## β-trisilicon tetranitride [P63/m], complex formed by a silicon-on-nitrogen antisite and a silicon-on-nitrogen antisite, charge +1, spin 1/2, on the N site with 3 Si at a mean 1.73 Å and the N site with 3 Si at a mean 1.73 Å, about C3 symmetry, nucleus: N with 3 Si at 1.78 Å, 2.94 Å from the atom with the most spin
HSE06 results
remark: this charge is never the stable one
site-projected net spin of p character (PAW sphere): 0.037 electrons

## amorphous Al2O3 layer between (001)-oriented TiN electrodes, Al atom (bonded to 1 N at 1.81 Å and 3 O at 1.81 to 1.84 Å; bonded to the added N; 3.6 Å into the amorphous Al2O3 from the electrode's outer plane) at N on O's site (2.1 Å into the amorphous Al2O3 from the electrode's outer plane) in a stack
LAK ΔSCF on r²SCAN geometries results
remark: atoms' shifts narrowly missed their lab check; one small model of the interface; the stack has a lower, rebuilt form; the frozen core made Al's shifts 12% off in test molecules
Al 2p core-level shift relative to the same atom in the defect-free structure: -1.08 eV

## indium zinc oxide (amorphous, 1 In per 3 Zn), O atom (neighbours Zn at 1.98 Å (which has 4 O), Zn at 1.98 Å (4 O), In at 2.07 Å (5 O), Zn at 2.14 Å (5 O)), quenched structure 4, no defects, broadening of 1 eV, energy axis shifted so the ZnO peak matches experiment
r²SCAN with half a core hole results
remark: such values missed their lab check; a learned potential made the glass
O K-edge onset energy (σ = 0.25 Mb): 531.63 eV
center of mass of the O K-edge XAS spectrum between 528 and 548 eV: 538.79 eV
O K-edge XANES peak energy (peak 1 of 3): 535.3 eV
O K-edge NEXAFS peak energy (2nd peak out of 3): 537.2 eV
energy of the 3rd of 3 absorption maxima at the oxygen K edge: 540.4 eV

## wurtzite Al0.67Sc0.33N(0001) film sandwiched between Ti-terminated TiN(111) electrodes under short-circuit conditions, d = 8 cation planes, chain-ordered alloy, rock-salt TiN strained to the film, ideal abrupt interfaces, one domain, Pt for the metal of the first electrode plane at the top interface, polarized toward the top interface
r²SCAN+rVV10 results
remark: not checked against measurements; the electrode is strained by up to 5.6%; an electrode reconstructed
electric field in the film perpendicular to the interfaces (positive in the polarisation direction): 9.3 MV/cm

## gas-phase abstraction MoH2Cp2 + F → MoHCp2 + HF
transition-state theory with Eckart tunneling on PW6B95-D3(BJ)//ωB97X-D3(BJ) results
remark: not checked against measurements; in ωB97M-V at 300 °C it's limited by collisions, so only an upper bound; overstated, as the saddle lies below the reactants
log10(k∞/cm³ molecule⁻¹ s⁻¹) at 100 °C: -9.3
log10(k∞/cm³ molecule⁻¹ s⁻¹) at 200 °C: -9.2
log10(k∞/cm³ molecule⁻¹ s⁻¹) at 300 °C: -9.2
log10(k∞/cm³ molecule⁻¹ s⁻¹) at 400 °C: -9.1

## bare Ir(111), ordered monolayer of the carboxylic acid C12H24O3 (R-COOH → RCOO* + ½ H2, R = 11-hydroxyundecyl), 3.93 molecules per nm², 1 per cell
rev-vdW-DF2 results
remark: not checked against measurements; a thicker slab probably binds a little more strongly
energy change per molecule on reaction of the gas with the uncoated surface (negative if energy is released): -1.68 eV
SAM formation energy per area vs the unfunctionalized surface and gas-phase precursor (favorable when negative): -6.6 eV/nm²

## gaseous MgCl(NMe2), name: chloro(dimethylamido)magnesium
binary-encounter-Bethe (BEB) theory on G0W0 levels//ωB97X-D3(BJ) results
remark: this method missed its lab check
maximum total electron-impact ionization cross section: 15.0 Å²

## a Ge vacancy near the interface of SiO2 on Si0.75Ge0.25(110) strained to Si, 2.8 Å into the Si0.75Ge0.25 from interface 1, at a site bonded to 4 Si
HSE06 results
remark: one site in one model; a metastable level; the defect moves or rebonds away from this site; a nearby site is lower; a lower state of another sort isn't counted; its rebonding leaves an atom further out short of a bond; not converged with the cell's size; this method missed its lab check
-2/-3 CTL relative to the Si0.75Ge0.25 VBM: 0.65 eV
trap depth below the Si0.75Ge0.25 conduction band edge, -2/-3 transition: 0.25 eV
-2/-3 trap level above the valence band edge of amorphous SiO2: 4.47 eV
trap depth below the conduction band of amorphous SiO2, -2/-3 transition: 3.01 eV

## the reaction SiH3Br* → SiH3* + Br* on Mo(110)
harmonic transition-state theory on RPBE//rev-vdW-DF2 results
remark: the path may rise further; it probably has a faster way to split; only an estimate, as no saddle converged
lg(k_fwd/s⁻¹) at 200 °C: 10.2
log10 of the reverse reaction rate per site in s⁻¹ at unit coverages and 300 °C: 2.3

## the gas-phase oxidative addition Ru(cod)(CO)2 + HCl → RuH(cod)Cl(CO)2, cod: 1,5-cyclooctadiene
ωB97X-D3(BJ) results
entropy change of the reaction at 298 K and 1 bar: -154.0 J/(mol K)
zero-point energy correction to the reaction enthalpy: 13.1 kJ mol⁻¹

## gas-phase dissociative ionization e⁻ + Ti(NH2)(NMe2) → Ti(NH2) + NMe2⁺ (rearranged) + 2 e⁻
PBE0-D3(BJ)//ωB97X-D3(BJ) results
remark: not checked against measurements; a structure keeps a stray imaginary mode
thermochemical threshold Eth(0 K): 9.32 eV

## HfZrO4 [P21], Pd on Hf's site, an ordered alloy
DD-RSH-CAM results
zero-phonon line for electron capture in charge state -1: 3.80 eV
lattice reorganization energy λ (e⁻ capture, initial q = -1): 1.52 eV
average phonon energy for electron capture in charge state -1: 74 meV
Huang–Rhys factor S (lower bound, electron capture, q = -1): 20.6
classical CC-diagram barrier to nonradiative electron trapping by a defect of charge -1: 0.85 eV
Eem (radiative e⁻ capture, initial charge -1): 2.28 eV

## P substituting for Co at the Σ9 (221)[1-10] symmetric tilt grain boundary of fluorite CoSi2, number of solute atoms per unit GB area = 0.79 nm⁻²
PBEsol + Landauer transport results
remark: the same calculation in r2SCAN missed its lab check on pure metals' clean boundaries; the solute hardly binds there; the solute's site lies off the boundary plane; may not be converged
added area-specific resistance vs. the undoped boundary: 0.080 fΩ m²
specific resistance (resistance × area): 1.97 fΩ m²
mean probability of electron backscattering at the interface: 61.8 %
area-normalized Landauer conductance: 0.3133 ×10¹⁵ S/m²

## nitrogen substituting for oxygen in amorphous gallium zinc oxide with Ga:Zn = 1:1
DD-PBE0 results
remark: a learned potential made the glass; not checked against measurements, and a related check on crystals missed
spread (1σ) of the +1/-1 defect transition level over sites: 0.30 eV
standard deviation of ε(+1/-1) − E_VBM across sites: 0.27 eV

## (101) face of α-cristobalite (SiO2) bearing 4.9 single silanols (≡Si–OH) per square nanometre, reaction In-O-H* + Ti(OMe)4 → In-O-Ti(OMe)3* + MeOH (next cycle's ligand exchange; following O-H* + InMe3 → O-InMe2* + CH4 and then O-InMe2* + H2O → O-InMe(OH)* + CH4 and then O-InMe(OH)* + H2O → O-In(OH)2* + CH4; the grafted In is bonded to one O and one OH of the surface), simulation cell of area 1.63 nm²
r²SCAN+rVV10 results
remark: this method missed its lab check on barriers; the starting surface has a lower form
activation energy from the adsorbed state: 0.95 eV
relative energy of the TS (separated reactants = 0): -1.17 eV
reverse barrier height measured from the adsorbed product state: 0.50 eV
overall barrier height including desorption, max(Ej − Ei) over all states i and later states j: 1.65 eV

## cubic gallium(III) arsenide, complex formed by selenium on the arsenic site and nitrogen on the arsenic site, charge 0, spin 1/2, about Cs symmetry, nucleus: Ga with 4 As at 2.45 to 2.47 Å, 4.31 Å from the atom with the most spin, mean of 2 alike
DD-PBE0 on HSE06 geometries results
remark: this charge is never the stable one; the cell is far too small for this state
Voronoi atomic spin population ρ: 0.021 electrons

## Si-N bond breaking by acid hydrolysis (H3O⁺ in water, Si3N4 cluster model Si(NH2)2(OH)-NHSiH3), 4 additional explicit H₂O, etchant at 1 mol L⁻¹, associative reaction path
ωB97M-V/C-PCM//B3LYP-D4 results
remark: this method missed its lab check
relative Gibbs energy of intermediate 4 (adduct, 25 °C, separated reactants taken as zero): -32.7 kJ mol⁻¹
G_rel of the fifth TS (3 H transfers) at 25 °C, referenced to the free reactants: -3.4 kJ mol⁻¹
relative free energy ΔG of the adduct IM5 at 25 °C (separated reactants taken as zero): -73.9 kJ mol⁻¹
G_rel of the 6th TS (Si–N bond scission, T = 25 °C, zero at separated reactants): -45.4 kJ mol⁻¹
Gibbs energy ΔG of the post-reactive complex relative to the reactants at infinite separation (25 °C): -114.3 kJ mol⁻¹

## monoclinic hafnium dioxide, complex formed by niobium on the hafnium site and aluminum on the hafnium site, lowest-energy structure taken separately for each charge
r2SCAN results
remark: the pair may not be bound; not checked against measurements
defect relaxation volume in charge state -2 at EF = E_VBM: 0.1 Å³
relaxation volume of the defect with charge -2, electron chemical potential at the CBM: -1.6 Å³

## rock salt GaN with Be on 8.33% of the cation sites and Zr on 8.33% of the cation sites, stress-free, one quasi-random Ga40Be4Zr4N48 cell
r²SCAN+rVV10 results
remark: not checked against measurements
a lattice parameter: 4.251 Å

## one N atom on free-standing monolayer h-BN with a four-atom hole (one N and its three neighbours) whose 6 rim atoms are replaced by O
r²SCAN+rVV10 results
remark: r2SCAN+rVV10 missed the one such barrier measured; the atom probably desorbs more easily than it passes; changing places with one of the sheet's atoms may be far easier
energy barrier from its landing spot through the sheet to the opposite side: 0.48 eV

## indium gallium oxide (amorphous, 2 In per 1 Ga), O atom (neighbours Ga at 1.84 Å (which has 4 O), Ga at 2.05 Å (5 O), In at 2.21 Å (6 O), In at 2.43 Å (6 O); 2.68 Å from the defect) at an O vacancy (charge 0; the missing O was bonded to 1 In and 2 Ga; nearest metals Ga at 1.5 Å, In at 2.1 Å, Ga at 2.1 Å, In at 3.0 Å and In at 3.5 Å)
HSE06 ΔSCF on r²SCAN geometries results
remark: not checked against measurements; a learned potential made the glass
ΔEB(O 1s) with respect to the pristine-film O average: 0.67 eV

## amorphous In-Ga-Zn oxide (In:Ga:Zn = 1:2:1), O atom (bonded to 2 In and 1 Ga at 1.79 to 2.25 Å), defect-free, quenched sample 5
HSE06 on r²SCAN geometries results
remark: such values missed their lab check; a learned potential made the glass
¹⁷O quadrupolar coupling constant C_Q: 4.93 MHz

## HI on CH2CHCH2-precovered Rh(111) (3.0 CH2CHCH2/nm²), A = 1.01 nm²
optB88-vdW//rev-vdW-DF2 results
remark: the same calculation in rev-vdW-DF2 missed its lab check on clean surfaces; an adsorbed state may be short-lived
energy of adsorption (negative = exothermic): -0.63 eV
change in E_ads with respect to the pristine surface (positive = less strongly bound): 0.13 eV

## a shorted capacitor of wurtzite Zn0.67Mg0.33O (0001) between Mo-ended MoN(0001) electrodes, 8 cation planes thick, ordered alloy with zigzag chains of the rarer cation, NiAs-type MoN strained to fit the film, single domain
r²SCAN+rVV10 results
remark: not checked against measurements; an interface reacted
out-of-plane strain at the film center relative to bulk with the same in-plane lattice parameters: 0.1 %